Computed values

HSE06 gives Cs2GaH4F in P4/mmm a strong optical absorption onset E_onset at 10 μm⁻¹ of 4.737 eV, a spectral reflectance at 589 nm of 6.866 %, a refractive index at a wavelength of 589 nm of 1.710, an optical constant k at λ = 589 nm of 0.000, a refractive index at a wavelength of 193 nm of 1.770 and an optical constant k at λ = 193 nm of 0.589.
rev-vdW-DF2 predicts that beta-lead(II) oxide (+2% strain applied along the [010] axis) has a strong optical absorption onset E_onset at 10 μm⁻¹ of 2.574 eV, a spectral reflectance at 589 nm of 27.06 %, a refractive index at a wavelength of 589 nm of 3.168, an optical constant k at λ = 589 nm of 0.015, a refractive index at a wavelength of 193 nm of 1.688 and an optical constant k at λ = 193 nm of 1.670. Experiment gives unstrained PbO (massicot, Pbcm) a refractive index of 2.51 (at 589 nm).
r2SCAN gives RbIF6 in R-3m a strong optical absorption onset E_onset at 10 μm⁻¹ of 4.226 eV, a spectral reflectance at 589 nm of 6.722 %, a refractive index at a wavelength of 589 nm of 1.700, an optical constant k at λ = 589 nm of 0.000, a refractive index at a wavelength of 193 nm of 1.597 and an optical constant k at λ = 193 nm of 0.000.
r²SCAN-L gives normal spinel magnesium aluminate (-0.75% strain applied along the [111] axis) (remark: doubtful: the k-mesh, or the interpolation on it, may be too coarse) a strong optical absorption onset E_onset at 10 μm⁻¹ of 6.333 eV.
GW (G0W0@r²SCAN) predicts that Sr3Ga3Si2SbO14 in P321, #150 has a strong optical absorption onset E_onset at 10 μm⁻¹ of 6.918 eV, a spectral reflectance at 589 nm of 6.484 %, a refractive index at a wavelength of 589 nm of 1.683, an optical constant k at λ = 589 nm of 0.000, a refractive index at a wavelength of 193 nm of 1.958 and an optical constant k at λ = 193 nm of 0.025.
r2SCAN gives hafnium germanate in Cmmm, #65 ((100) biaxial strain, ε_∥ = -3.6%, ε_⊥ = 0) a strong optical absorption onset E_onset at 10 μm⁻¹ of 5.863 eV, a spectral reflectance at 589 nm of 12.09 %, a refractive index at a wavelength of 589 nm of 2.066, an optical constant k at λ = 589 nm of 0.000, a refractive index at a wavelength of 193 nm of 2.584 and an optical constant k at λ = 193 nm of 0.454.
HSE06 predicts that Fr4AuBr3 (francium gold bromide) in Cmmm, #65 has a strong optical absorption onset E_onset at 10 μm⁻¹ of 3.930 eV, a spectral reflectance at 589 nm of 7.431 %, a refractive index at a wavelength of 589 nm of 1.750, an optical constant k at λ = 589 nm of 0.000, a refractive index at a wavelength of 193 nm of 1.579 and an optical constant k at λ = 193 nm of 0.429.
r2SCAN predicts that Ag3AlGa2S6 (silver aluminum gallium sulfide) in P31m, #157 (P31m ordering, 33% unlike pairs) has a strong optical absorption onset E_onset at 10 μm⁻¹ of 2.489 eV, a spectral reflectance at 589 nm of 28.96 %, a refractive index at a wavelength of 589 nm of 3.316, an optical constant k at λ = 589 nm of 0.206, a refractive index at a wavelength of 193 nm of 2.399 and an optical constant k at λ = 193 nm of 1.896.
HSE06 gives Rb2Ag2SnSe4 (rubidium silver tin selenide) in C222, #21 a strong optical absorption onset E_onset at 10 μm⁻¹ of 3.480 eV, a spectral reflectance at 589 nm of 17.02 %, a refractive index at a wavelength of 589 nm of 2.397, an optical constant k at λ = 589 nm of 0.128, a refractive index at a wavelength of 193 nm of 1.982 and an optical constant k at λ = 193 nm of 1.320.
r2SCAN gives CdI3 (cadmium iodide) in C2, #5 ((100) biaxial strain, ε_∥ = +2.4%, ε_⊥ = 0) a strong optical absorption onset E_onset at 10 μm⁻¹ of 2.550 eV, a spectral reflectance at 589 nm of 19.37 %, a refractive index at a wavelength of 589 nm of 2.572, an optical constant k at λ = 589 nm of 0.002, a refractive index at a wavelength of 193 nm of 2.060 and an optical constant k at λ = 193 nm of 0.823.
QSGW gives LaScAl2O6 (lanthanum scandium aluminum oxide) in P-3m1, #164 (+1.5% strain applied along the [11-20] axis) a strong optical absorption onset E_onset at 10 μm⁻¹ of 7.194 eV, a spectral reflectance at 589 nm of 8.439 %, a refractive index at a wavelength of 589 nm of 1.819, an optical constant k at λ = 589 nm of 0.000, a refractive index at a wavelength of 193 nm of 2.099 and an optical constant k at λ = 193 nm of 0.000.
HSE06+D3(BJ) gives InSiTe3 in P-31m (+3% shear strain between [11-20] and [1-100]) a strong optical absorption onset E_onset at 10 μm⁻¹ of 1.839 eV, a spectral reflectance at 589 nm of 37.26 %, a refractive index at a wavelength of 589 nm of 3.905, an optical constant k at λ = 589 nm of 0.915, a refractive index at a wavelength of 193 nm of 1.704 and an optical constant k at λ = 193 nm of 2.581.
HSE06 gives TlCuSe (thallium copper selenide) in P63/mmc, #194 a strong optical absorption onset E_onset at 10 μm⁻¹ of 2.204 eV, a spectral reflectance at 589 nm of 34.73 %, a refractive index at a wavelength of 589 nm of 3.834, an optical constant k at λ = 589 nm of 0.356, a refractive index at a wavelength of 193 nm of 1.771 and an optical constant k at λ = 193 nm of 2.114.
r2SCAN gives GaAl4P4As in R3m, #160 (shear strain of +2.4% between the [0001] and [11-20] directions) a strong optical absorption onset E_onset at 10 μm⁻¹ of 3.462 eV, a spectral reflectance at 589 nm of 26.61 %, a refractive index at a wavelength of 589 nm of 3.131, an optical constant k at λ = 589 nm of 0.001, a refractive index at a wavelength of 193 nm of 1.618 and an optical constant k at λ = 193 nm of 3.005.
GW (G0W0@r²SCAN) predicts that InBiSi2O7 in C2, #5 has a strong optical absorption onset E_onset at 10 μm⁻¹ of 6.015 eV, a spectral reflectance at 589 nm of 8.687 %, a refractive index at a wavelength of 589 nm of 1.836, an optical constant k at λ = 589 nm of 0.000, a refractive index at a wavelength of 193 nm of 2.317 and an optical constant k at λ = 193 nm of 0.497.
HLE17 predicts that CsYbF3 in Pm-3m has a strong optical absorption onset E_onset at 10 μm⁻¹ of 10.36 eV, a spectral reflectance at 589 nm of 3.772 %, a refractive index at a wavelength of 589 nm of 1.482, an optical constant k at λ = 589 nm of 0.000, a refractive index at a wavelength of 193 nm of 1.565 and an optical constant k at λ = 193 nm of 0.000.